Simulation summary

formula & space group & case & functional & remark & surface energy [J/m²] \\
\hline
ScBiS2 & C2/c, #15 & (010) surface, 9.1 Å film & DFT (PBEsol) & - & 0.67 \\
BeAg2SnS4 & I-4 & (100) surface, 14.1 Å film & MS0 & doubtful: it includes the strain energy of another functional's geometry & 0.68 \\